{"compound": "gas-phase dissociative ionization e⁻ + GaH3(NMe3) → GaH2(NMe3)⁺ + H + 2 e⁻", "method": "PBE0-D3(BJ)//ωB97X-D3(BJ)", "remark": "not checked against measurements", "thermochemical threshold energy at 0 K [eV]": 8.75}
{"compound": "the gas-phase ion-pair formation e⁻ + GaBr3(OMe2) → GaBr2(OMe2)⁺ + Br⁻ + e⁻", "method": "ωB97M-V//ωB97X-D3(BJ)", "remark": "not checked against measurements", "thermochemical threshold energy at 0 K [eV]": 6.92}
{"compound": "gas-phase dissociative electron attachment e⁻ + NEtMe → MeN=CH2 + CH3⁻", "system": "parent molecule: ethylmethylaminyl radical", "method": "CCSD(T)//ωB97X-D3(BJ)", "remark": "not checked against measurements", "thermochemical threshold energy at 0 K [eV]": 0.89}
{"compound": "the gas-phase dissociative electron attachment e⁻ + aniline → C6H6N (SMILES [NH]c1ccccc1) + H⁻", "method": "ωB97M-V//ωB97X-D3(BJ)", "remark": "not checked against measurements", "thermochemical threshold energy at 0 K [eV]": 3.13}